Computed values

[LDA] B3P2As in P3m1, (11-20)-oriented surface, 9.8 Å thick (remark: doubtful: it includes the strain energy of another functional's geometry): specific surface energy = 2.07 J m⁻²
[HSEsol] La2PdO2 in I4/mmm, (1 0 1)-oriented surface, 11.3 Å thick (remark: doubtful: the gap is so narrow that the bands may be crossed or inverted): calculated energy band gap = 0.04 eV
[PBEsol] Fr2Tl3I5 in C2/m, (0 1 0)-oriented surface, 7.6 Å thick: CBM depth below vacuum = 2.18 eV
[PET-OMAD-S (machine-learned potential)] La4GeTe3 in Cmmm, As at the Ge position (AsGe), on 1 of 4 sublattice sites: substitutional energy = -1.03 eV